[r²SCAN+rVV10] Ru(0001), with a quarter layer of O in hcp hollows (2×2), surface Ru atom (bonded to O and 9 Ru, and to C and Cr of the adsorbate; 1.0 Å below the adsorbate-free surface's top heavy atom; one of 2 alike) beside reacted Cr(CO)6 (split into C5CrO5 (on Ru) and CO (on Ru)), coverage 0.99 per nm² (remark: other products may be lower): d_Ru-O = 2.04 angstrom, shortest Ru-Ru bond distance = 2.60 angstrom, maximum Ru–Ru bond length = 2.84 angstrom, surface–adsorbate Ru–C bond length = 2.32 angstrom, surface–adsorbate Ru–Cr bond length = 2.70 angstrom